| formula | symmetry | theory | remark | energy of mixing from InBiTe2 and InBiSe2 in the R3m structure [meV/atom] |
|---|---|---|---|---|
| triclinic In3Bi3Te2Se4 | P1, No. 1 | B3PW91 | doubtful: it includes the strain energy of another functional's geometry | 7.187 |